Simulation summary

HfZrO4 (P21), Ag on Zr's site, an ordered alloy, with the pure elements as reservoirs by HSE06 (remark: a hybrid suits this metal reservoir poorly; not checked against measurements) => E_form (EF at midgap) 10.72 eV, lowest-formation-energy charge state at midgap -3 e, charge-state +1 formation energy (EF at the VB maximum) 12.19 eV, charge-state -1 formation energy (EF at the VB maximum) 14.76 eV, charge-state -2 formation energy (EF at the VB maximum) 16.52 eV, charge-state -3 formation energy (EF at the VB maximum) 19.33 eV
clean MgO(100) slab, ligand transfer O* + NbCl5 → O-NbCl4* + Cl*, which hands Cl to a top Mg atom (originally bonded to 5 O), cell area 1.41 nm² by r2SCAN+rVV10 (remark: the saddle may be that of another motion) => zero-point energy correction to the activation barrier, relative to the adsorbed state 0.00 eV, change in zero-point energy from the separated reactants to the transition state 0.02 eV
fluorinated α-Al2O3(0001), with 15.3 F per nm², ligand transfer F* + AlCl2(CH3) → Cl* + AlFCl(CH3), which hands Cl to a top Al atom (originally bonded to 3 O and 3 F), 1.37 nm² cell by RPBE//r2SCAN+rVV10 (remark: r2SCAN+rVV10 missed its lab check on barriers; a surface atom is also pulled from its site) => barrier height measured from the adsorbed state 1.71 eV, ETS relative to the separated reactants 1.95 eV, reverse barrier height referenced to the adsorbed products 0.93 eV
N3≡Ga• dangling bond near the SiO2/Al0.25Ga0.75N polar-face interfaces, 0.6 Å into the Al0.25Ga0.75N from interface 1, the metal face, (0001), of Al0.25Ga0.75N against SiO2, total charge 0, reaction: Ga-F + H2O → Ga-OH + HF by r2SCAN+rVV10 + transition-state theory with a kT/h prefactor (remark: one path at one site in one model; not checked against measurements) => log10(kf/s⁻¹) with zero-point energy correction at 125 °C -1.4, log10(kf/s⁻¹) with zero-point energy correction at 400 °C 4.7
monoclinic zirconium dioxide, yttrium–titanium defect pair (Y_{Zr}–Ti_{Zr}), charge -1, atom: Ti with 7 O at 1.82 to 2.54 Å, part of the defect by r2SCAN => ground-state Bader charge of Ti 2.31 e
CF4 adsorbed on Ir(100) by detailed balance with unit sticking on optB88-vdW//rev-vdW-DF2 (remark: the same calculation in rev-vdW-DF2 missed its lab check on binding energies) => log10(k_des/s⁻¹) at 200 °C 12.7, log10(k_des/s⁻¹) at 300 °C 12.9, log10(k_des/s⁻¹) at 400 °C 13.0
RuSi (ruthenium monosilicide) (Pm-3m, cubic), rhodium diffusing by the vacancy mechanism, Si-site substitutional–vacancy pair, vacancy also on the Si site by r2SCAN (remark: this method missed its lab check; an upper bound) => activation energy of diffusion at a fixed vacancy concentration 2.30 eV
amorphous indium gallium zinc oxide with an atomic ratio of In:Ga:Zn = 3:1:2, O atom (bonded to 1 In, 1 Ga and 1 Zn; 3.26 Å from the defect) at interstitial H (charge -1; as a hydroxyl; nearest metals Zn at 2.4 Å, Zn at 2.5 Å, Ga at 2.9 Å, Ga at 3.2 Å and In at 3.3 Å) by LAK on r2SCAN geometries (remark: such values missed their lab check; a learned potential made the glass; it may ionize in a larger cell; metals trap two of the electrons, and in HSE06 such forms are almost never as stable as charge +1; includes a lasting rearrangement of the glass) => C_Q(¹⁷O) 4.55 MHz
a-InGaZnO4 cooled at a rate of 270 × 10¹² K/s, hydroxyl's O at interstitial H (charge -1; with two electrons trapped on metals) by HSE06 on r2SCAN geometries (remark: such values missed their lab check; a learned potential made the glass; some sites may ionize in a larger cell; some sites aren't minima in HSE06; most sites include a lasting rearrangement of the glass; most sites are probably less stable than at charge +1) => mean abs(C_Q) of ¹⁷O bonded to 2 In and 1 Zn (6 sites) 4.80 MHz, mean abs(C_Q) of ¹⁷O bonded to 1 In and 2 Zn (5 sites) 5.68 MHz
[Bi(H2PO4)(H2O)7]²⁺ + H2PO4⁻ = [Bi(H2PO4)2(H2O)4]⁺ + 3 H2O (aqueous), ligand, in any protonation state: phosphate by r2SCAN-D4/SMD//B3LYP-D4 with 12 explicit outer waters (remark: the same calculation in ωB97M-V/SMD missed its lab check; the method's mean absolute error on like measurements is 2.9 log units) => decadic logarithm of the complexation constant at 25 °C 1.5
NbSi2 (niobium disilicide) (P6222, hexagonal), beryllium in an interstitial position (Be_{i}) by optB86b-vdW on r2SCAN geometries (remark: not checked against measurements) => dissolution energy of Be, referenced to bulk Be 1.26 eV
Si(111), with one OH on each top Si atom, ordered monolayer of the aminosilane C10H17NSi (O-H* + R-SiMe2(NMe2) → O-SiMe2R* + HNMe2, R = phenyl), packing density 2.23 molecules/nm², 2 per supercell by BEEF-vdW on rev-vdW-DF2 geometries (remark: not checked against measurements) => per-molecule reaction energy ΔEr (from the uncoated surface and gaseous reactant, ΔEr < 0 favorable) -0.80 eV
amorphous In-Zn-O with In:Zn = 2:1, In atom (bonded to 4 O at 2.06 to 2.15 Å), quenched sample no. 4, free of defects by r2SCAN (remark: such values missed their lab check, which had only other elements; a learned potential made the glass) => ¹¹⁵In NMR quadrupolar coupling parameter C_Q 193 MHz, asymmetry ηQ of the quadrupole coupling tensor 0.21
TiSi2 (titanium disilicide) (Cmcm, orthorhombic), Rh in solid solution, chemical potentials bounded by the elemental phases or spontaneous vacancy formation, competing compounds not considered by r2SCAN (remark: not checked against measurements) => equilibrium activation energy for diffusion by the interstitial mechanism, relative to its most stable site (Ti-rich limit) 4.99 eV, equilibrium activation energy for diffusion by the interstitial mechanism, relative to its most stable site (Si-rich limit) 4.28 eV
the gas-phase ligand exchange Hf(CH3O)4 + AlCl3 → Hf(CH3O)3Cl + Al(CH3O)Cl2 by ωB97X-D3(BJ) => r_Hf–Cl (new bond in product 1) 2.38 angstrom, Hf–Cl Mayer bond order in the first product (new bond) 0.97, Hirshfeld stockholder charge on the first product's hafnium atom 0.82 e, interatomic distance R(Al-O) of the newly created bond in the second product 1.67 angstrom, Mayer bond order of the new Al-O bond in the second product 1.25, Hirshfeld charge at the Al center of the second product 0.60 e
ZrCp(NMe2)3 adsorbed on bare CoSi2(111), ending in a Si-Co-Si trilayer, coverage 0.91 per nm², intact by vdW-DF2 (remark: not checked against measurements; partly dissociated, with a bond stretched by over 18%) => adsorbate binding energy Eb (more negative = stronger binding) -0.72 eV